glassy InGaZnO4, O atom (bonded to 1 In and 2 Ga; 2.86 Å from the defect) at interstitial H (charge -1; as H on metal; nearest metals Ga at 1.7 Å, Zn at 1.8 Å, Ga at 2.9 Å, Zn at 2.9 Å and Ga at 3.2 Å) | LAK on r2SCAN geometries (remark: such values missed their lab check; a learned potential made the glass; usually not the lowest form at this charge) | ¹⁷O quadrupolar coupling constant C_Q 4.76 MHz